formula & system & theory & remark & result \\
\hline
amorphous oxide with a metal composition of In:Ga:Zn = 3:1:1 & O atom (bonded to 2 In, 1 Ga and 1 Zn; 2.88 Å from the defect) at an O vacancy (charge +2; the missing O was bonded to 3 In and 1 Zn; nearest metals Zn at 2.1 Å, In at 2.3 Å, In at 2.4 Å, In at 2.6 Å and Ga at 3.8 Å) & HSE06 on r2SCAN geometries & such values missed their lab check; a learned potential made the glass & ¹⁷O QCC (C_Q) 3.53 MHz \\
non-crystalline In-Ga oxide of metal composition In:Ga = 1:1 & O atom (bonded to 1 In and 2 Ga; 3.84 Å from the defect) at interstitial H (charge -1; as a hydroxyl; nearest metals Ga at 2.4 Å, Ga at 2.6 Å, Ga at 2.6 Å, In at 2.7 Å and In at 3.4 Å) & r2SCAN & not checked against measurements; a learned potential made the glass; metals trap two of the electrons, and in HSE06 such forms are almost never as stable as charge +1; without the cell's charged background, about 0.2 eV higher per unit of positive charge; with the core hole its sign may differ & initial-state O 1s core-level binding energy shift relative to the O average in the defect-free film 0.36 eV; initial-state contribution to the O 1s binding energy shift, referenced to the same atom with no defect present 0.07 eV \\